DFT results

crystal & space group & case & method & remark & result \\
\hline
the reaction H2* + Cl* → HCl* + H* on Co/Si-terminated CoSi2(110) & - & - & r2SCAN+rVV10//rev-vdW-DF2 & the same calculation in rev-vdW-DF2 missed its lab check & activation energy relative to the separately adsorbed reactants 1.33 eV \\
RhCl(CO)$_{2}$* → Rh(CO)$_{2}$* + Cl* on Rh(111) & - & - & rev-vdW-DF2 & this method missed its lab check & E$_{TS}$ − E$_{IS}$, with the adsorbed reactant as initial state 0.23 eV; transition-state energy referenced to the vapour-phase reactant -3.34 eV \\
A-type La$_{2}$O$_{3}$ & - & Si–vacancy complex (Si$_{La}$–Vac$_{La}$), charge state -2 & r2SCAN meta-GGA & such values missed their lab check & initial-state ΔBE(O 1s) vs. defect-free crystal (single atom at r = 1.2 Å from defect center) -0.12 eV; initial-state ΔBE(O 1s) vs. defect-free crystal (single atom at r = 1.8 Å from defect center) 0.00 eV; initial-state O 1s core-level shift (CLS) in binding energy vs. pristine bulk, mean over 2 atoms 2.8 Å from the defect centre 0.25 eV; initial-state O 1s core-level shift (CLS) in binding energy vs. pristine bulk, mean over 2 atoms 3.1 Å from the defect centre -0.56 eV; initial-state ΔE$_{B}$(O 1s), defective minus perfect crystal, for a single atom 3.6 Å from the defect centre (lower signed value of 2 site types there) -0.50 eV; initial-state chemical shift of the oxygen 1s binding energy, referenced to the perfect lattice, for the atom with the higher value of 2 distinct kinds lying 3.6 Å from the centre of the defect -0.42 eV \\
the first transition state in the aqueous cleavage of the Si-O bond of SiF2-O in the ring SiF2O(SiH2O)4 (a cluster model of SiO2) by F⁻ & - & 3 further explicit waters, etchant at 1 mol/L, associative path; at this point: Si-F forms & B3LYP-D4/C-PCM & - & r(Si–O_leaving) 1.610 Å; magnitude of the imaginary frequency ν‡ 149 cm-1; silicon–fluorine separation along the forming bond 2.354 Å; attack angle relative to the bond to the leaving group 80 degrees \\
3C-SiC & F-43m & Te on C's site, charge +1, 1 unpaired electron, no free-carrier scattering & r2SCAN + T-matrix and Boltzmann transport & this method missed its lab check on dopants that give free carriers; the defect's scattering is probably a little low; leaves out scattering by the defect's spin or reorientation; may not be converged in the phonon mesh & defect concentration giving Δκ$_{L}$/κ$_{L}$,0 = −10% at 300 K 1.7e+18 cm⁻³; defect concentration giving Δκ$_{L}$/κ$_{L}$,0 = −50% at 300 K 4.4e+19 cm⁻³ \\
the gas-phase dissociation ZnMe(nPr)⁺ → ZnMe⁺ + nPr & - & - & ωB97M-V//ωB97X-D3(BJ) & not checked against measurements & ΔE of dissociation at 0 K 1.77 eV \\
gaseous Si(iPr)F3⁻ & - & doublet, anion of: trifluoro(isopropyl)silane & ωB97X-D3(BJ) & the ion is at best metastable & lowest Hirshfeld spin population on a single F atom 0.03; most positive spin population of an individual fluorine atom from Hirshfeld analysis 0.10 \\
the reaction CH3CH2C* → CH3CHC* + H* on Ru/Si-terminated CsCl-type RuSi(110) & - & - & r2SCAN+rVV10//rev-vdW-DF2 & the same calculation in rev-vdW-DF2 missed its lab check & E$_{TS}$ − E$_{IS}$, with the adsorbed reactant as initial state 0.32 eV \\
the aqueous reaction H2O2 + Sn(OH)3(OGa(OH)2(H2O)) → Ga(OH)2(OOH)(H2O) + Sn(OH)4 & - & undissociated molecules at 1 mol/L in pure water, no explicit solvent & r2SCAN-D4/SMD//B3LYP-D4 & checked against only a few measurements & free energy of reaction ΔG$_{r}$ (T = 25 °C) 10.0 kJ/mol \\
hexagonal Pd$_{2}$Si & P$\bar{6}$2m, hexagonal & 0.2 atomic percent excess palladium & r2SCAN + transition-state theory with r2SCAN vibrations & this method missed its lab check on diffusion in compounds; the crystal distorts easily, so it may depend on the cell; a lower path may exist & in-plane (basal) diffusion activation energy Q of Pd at 300 °C (net atomic transport, not tracer) 0.44 eV; activation volume for Pd diffusion perpendicular to the c axis, net transport rather than tracer 0.11 atomic volumes \\
adlayer of NH$_{3}$ on Al-terminated γ-TiAl(110) & - & slab cell with a surface area of 1.37 nm² & RPBE//rev-vdW-DF2 & not checked against measurements; the program warned about an electronic state & integral adsorption energy per adsorbate at 6.6 nm⁻² (negative if bound) -0.07 eV \\
Mo & Im-3m & free-standing 1.64 nm diameter [111] nanowire, 37 atoms per repeat, 300 K, current along the wire & RPBE on rescaled r2SCAN geometries & not checked against measurements; the k-mesh may miscount a channel & ballistic conductance at E − E$_{F}$ = -0.2 eV 33.0 G₀; ballistic conductance at E − E$_{F}$ = -0.1 eV 35.6 G₀; ballistic conductance at E − E$_{F}$ = +0.1 eV 36.6 G₀; ballistic conductance at E − E$_{F}$ = +0.2 eV 41.5 G₀ \\
C$_{2}$H$_{5}$* + O* → C$_{2}$H$_{4}$* + OH* on Pt(111) & - & - & RPBE//rev-vdW-DF2 & - & activation energy relative to the separately adsorbed reactants 1.38 eV \\
sinoite (Si$_{2}$N$_{2}$O) & - & O–H complex (O$_{N}$–H$_{i}$), charge -1, spin 1/2, about C1 symmetry, nucleus: Si with 1 O at 1.76 Å, 3 N at 1.77 to 1.82 Å and 1 Si at 2.48 Å, with the most spin & PBEsol on HSE06 geometries & this charge is never the stable one & N↑ − N↓ in the atom's Voronoi cell 0.288 electrons \\
association complex formed by SiH$_{2}$Cl$_{2}$ and AlI$_{3}$ in the gas phase before they exchange ligands to yield SiHCl$_{2}$I and AlHI$_{2}$ & - & multiplicity: singlet & PW6B95-D3(BJ)//ωB97X-D3(BJ) & not checked against measurements & enthalpy change from the free reactants at 298 K -38.5 kJ/mol \\
2×1-reconstructed Si(001) with rebonded SB steps, otherwise H-terminated & - & reaction SnCl4(g) → SnCl3* + Cl* (dissociative adsorption) at the two atoms of the upper terrace's last dimer (bare Si and bare Si), in-plane supercell area 4.73 nm² & r2SCAN+rVV10 & a bare dimer is flat rather than buckled in some state & ΔE$_{ZPE}$ of the product state, referenced to the separated reactants 0.03 eV \\
gaseous MoCp(CO)⁺ & - & triplet, cation of: carbonyl(cyclopentadienyl)molybdenum & ωB97X-D3(BJ) & - & zero-point vibrational energy (ZPVE) 2.537 eV \\
isolated neutral Ne–Fe atom pair & - & spin-polarized (unrestricted), lowest state found & scalar-relativistic r2SCAN & - & spin-squared expectation value ⟨S²⟩ at 1.6 Å 6.03; spin-squared expectation value ⟨S²⟩ at 1.8 Å 6.03; spin-squared expectation value ⟨S²⟩ at 2 Å 6.02; spin-squared expectation value ⟨S²⟩ at 2.2 Å 6.02; spin-squared expectation value ⟨S²⟩ at 2.4 Å 6.02; spin-squared expectation value ⟨S²⟩ at 2.6 Å 6.02 \\
ZnF$_{2}$ (110) & - & reaction Zn* + 2 F* + 2 Hhfac(g) → Zn vacancy + Zn(hfac)2(g) + 2 HF(g) at a top Zn atom (originally bonded to 5 F), 1.65 nm² slab cell & ωB97M-V//r2SCAN+rVV10 & r2SCAN+rVV10 missed its lab check on which materials etch; a structure isn't fully relaxed & net reaction energy per atom removed 2.52 eV \\
Mg interstitial in a-Ru$_{37}$Ta$_{37}$N$_{26}$ & - & optimized from starting points in the largest free-volume pockets, avg. over sites & r2SCAN meta-GGA & not checked against measurements; a learned potential made the glass & E$_{sol}$ (ref. bulk Mg) 0.46 eV \\
m-HfO$_{2}$ & - & Mg–H complex (Mg$_{Hf}$–H$_{i}$), charge -1, C1 symmetry, local vibrational mode: the 3rd highest of 3, a bend or wag of H across its bond to O & HSE06 at r2SCAN's lattice & its lab check passed, but had no case like this; may lie within the host's longitudinal optical band & vibrational frequency in the harmonic approximation 840 cm-1 \\
bilayer of WSSe (Se-W-S from the bottom) on MoSSe (Se-Mo-S from the bottom) in AbA CbC stacking & - & site order bottom to top, uppercase = anion, coherently strained layers & optB86b-vdW & not checked against measurements & electrostatic potential jump from the vacuum below to the vacuum above -1329.1 mV; interlayer shear mode (SM) frequency for rigid layers 12.9 cm-1; interlayer breathing frequency ω$_{LB}$ in the rigid-layer model 27.6 cm-1 \\
low-density amorphous InGaZnO$_{4}$ (5.53 g/cm³) with one O atom replaced by F & - & where the host O had bonds of 1.85 Å to Ga and 1.87 and 1.97 Å to Zn, Fermi level at the bottom of the conduction band, with respect to 1/2 F$_{2}$ and 1/2 O$_{2}$ & r2SCAN meta-GGA & a learned potential made the glass; not checked against measurements; one site in one model; in a larger cell the conduction band may take its electrons; includes a lasting rearrangement of the glass & energy of formation for charge state -1 0.45 eV \\
wurtzite Ga0.75Sc0.25N with Al on 25% of the cation sites & - & stress-free, one quasi-random Ga24Sc12Al12N48 cell & r2SCAN+rVV10 & - & ECN(Ga) 4.0; average first-shell bond length of Ga 1.954 Å; ECN(Al) 4.0; average first-shell bond length of Al 1.904 Å; ECN(Sc) 4.0; average first-shell bond length of Sc 2.075 Å \\
gaseous Al(MeCp)Me & - & name: methyl(methylcyclopentadienyl)aluminium & binary-encounter-Bethe (BEB) theory on Hartree-Fock orbitals with an ωB97M-V threshold & not checked against measurements & maximum total electron-impact ionization cross section 19.9 Å²; E(σ$_{max}$) for electron-impact ionization 68 eV \\
Ge & - & substitutional Ti dopant (Ti$_{Ge}$), total magnetization (μB): 0 for q = 0, 1 for q = -1 & HSE06 hybrid DFT & such values missed their lab check & emission FWHM at 0 K for electron capture in charge state 0 0.05 eV; PL FWHM (0 K, hole capture, initial charge -1) 0.05 eV \\
an isolated pair of neutral Zr and Sn atoms & - & lowest electronic state found & scalar-relativistic r2SCAN & - & energy of the next electron configuration found above the lowest at 1.4 Å separation 0.10 eV; energy of the next electron configuration found above the lowest at 1.5 Å separation 0.42 eV; energy of the next electron configuration found above the lowest at 1.6 Å separation 0.82 eV; energy of the next electron configuration found above the lowest at 1.8 Å separation 0.41 eV; energy of the next electron configuration found above the lowest at 2 Å separation 0.22 eV; energy of the next electron configuration found above the lowest at 2.2 Å separation 0.21 eV \\
the reaction CH* → C* + H* on Al-terminated θ-CuAl2(001) & - & - & rev-vdW-DF2 & not checked against measurements & ΔE of reaction with adsorbates at infinite separation 1.11 eV \\
In-Zn-O in the amorphous phase (In:Zn at. ratio 1:1) & - & O atom (bonded to 3 In; to 3 In and 1 Zn without the defect; 2.42 Å from the defect) at interstitial H (charge +1; as a hydroxyl; nearest metals In at 2.5 Å, In at 2.6 Å, In at 2.9 Å, In at 3.2 Å and Zn at 3.2 Å) & LAK on r2SCAN geometries & such values missed their lab check; a learned potential made the glass; includes a lasting rearrangement of the glass & electric quadrupole coupling constant C_Q of the O-17 nucleus 4.12 MHz \\
hydroxylated wurtzite ZnO(0001), with 5.6 bridging OH per nm² & - & reaction O-H* + AlCl3 → O-AlCl2* + HCl (first ligand exchange), 1.08 nm² cell & r2SCAN+rVV10 & the polar slab has an unscreened field & product-state bond length of the newly formed Al–O bond 1.79 Å \\
bare, unpassivated NiSi(010) (space group No. 62, Pnma setting, b shortest) & - & O atom (bonded to 2 Si of the surface) of reacted N2O (split into N2 (on Ni) and O (on Si)), coverage 0.89 × 10¹⁴ cm⁻² & RPBE ΔSCF on r2SCAN+rVV10 geometries & not checked against measurements; the thin slab distorts; the surface is metastable, as it has a lower form; other products may be lower & O 1s core-level shift (CLS) from O bound to N in gas-phase N$_{2}$O after conversion to the vacuum scale by adding the adsorbate-free surface's work function -6.68 eV \\
Si–Si oxidation by HO$_{2}$⁻(aq) in silicon modeled as the SiHF$_{2}$-SiH$_{3}$ cluster & - & 3 additional explicit water molecules, 1 M etchant, stepwise oxidation & PBE0-D3(BJ)/SMD//B3LYP-D4 & this method missed its lab check; the change with temperature is unreliable; another path, with a much lower barrier, may be taken instead & log₁₀(k$_{TST}$/s⁻¹) per bond (80 °C, [etchant] = 1 M) 7.5 \\